Y5PtAg4 [No. 123] was studied in DFT (r2SCAN), where its real permittivity ε′ at 633 nm equals -3.9 and its imaginary part of the relative permittivity at 633 nm equals 5.9.